Simulation summary

Within r2SCAN, La$_{2}$Ag$_{3}$AuSi$_{4}$ (C222) (at 3 GPa) is found to have a cell volume per atom of 19.2 A^3/atom.

Tl2Se5 (I4/m) was studied in r2SCAN, where its cell volume per atom equals 29.3 A^3/atom.

Within r2SCAN+SOC, Ga3BNSb3 (Cm) is found to have a cell volume per atom of 21.9 A^3/atom.

Within optPBE-vdW, La$_{5}$C (R-3m) is found to have a cell volume per atom of 32.7 A^3/atom.